Computed values

PBEsol ΔSCF on r²SCAN+rVV10 geometries gives a surface Al atom (bonded to 3 O, and to O of the adsorbate; 0.2 Å above the adsorbate-free surface's top heavy atom) beside intact adsorbed acetylacetone (enol) on Al2O3(0001) (α phase, clean surface) (coverage 0.73 × 10¹⁴ cm⁻²) (remark: its calibration, in a metal, may not carry over; at best metastable, as a reacted form is lower) an Al 2p3/2 core-level binding energy (CLBE, from the surface's pre-adsorption vacuum level, aligned to one measured peak) of 78.97 eV.